Computed values

## a regular As-As bond with added O near the interface of Al2O3 on As-terminated GaAs(001), 1.0 Å into the GaAs from interface 1, the upper As-terminated (001) face of GaAs against Al2O3
HSE results
remark: one site in one model; the passivant doesn't stay bonded at the defect; the defect moves or rebonds away from this site; includes a wider rearrangement of the stack; not checked against measurements
passivation reaction energy Er (products minus reactants) using O2 molecules as the reference, with the Fermi level halfway between the GaAs band edges: -2.12 eV
passivation reaction energy (negative if exothermic) from H2O, releasing H2 (Fermi level at mid-gap of GaAs): 0.49 eV

## C dangling bond (backed by three C, a C on a Si site of the top layer) with added O near the interface of SiO2 on the polar faces of 4H-SiC (model 4), d = 1.1 Å into 4H-SiC, interface 1: SiO2/Si-face 4H-SiC(0001)
HISS results
remark: one site in one model; the site was built around H, so may be tight; a lower structure may be missing; the defect moves or rebonds away from this site; not checked against measurements
energy change on passivation with the atomic chemical potential set by O2 molecules and the Fermi level at the center of the 4H-SiC bandgap (negative if energy is released): -1.84 eV
passivation reaction energy (negative if exothermic) from H2O, releasing H2 (Fermi level at mid-gap of 4H-SiC): 0.92 eV

## Si dangling bond (backed by two Si and one O) with added O near the interface of HfSiO4 on Si(001), 0.6 Å deep in Si, interface 2, bottom Si(001)/HfSiO4 interface
HISS results
remark: one site in one model; the site was built around H, so may be tight; a lower structure may be missing; the passivant also bonds to other atoms; includes a wider rearrangement of the stack; not checked against measurements
passivation energy E_pass vs. molecular O2 (EF = Ev + Eg/2 of Si, exothermic if negative): -5.23 eV
reaction energy for defect + H2O → passivated defect + H2 (negative if exothermic), Fermi level at midgap of Si: -2.47 eV

## near-interface Si dangling bond (Si_3 back-bonds) with added O, nitrided SiO2 on Si(001), in the silicon, 1.4 Å away from interface 1
HSE results
remark: one site in one model; the site was built around H, so may be tight; a lower structure may be missing; the passivant also bonds to other atoms; the defect moves or rebonds away from this site; not checked against measurements
passivation energy E_pass vs. molecular O2 (EF = Ev + Eg/2 of Si, exothermic if negative): -3.00 eV
reaction energy for defect + H2O → passivated defect + H2 (negative if exothermic), Fermi level at midgap of Si: -0.38 eV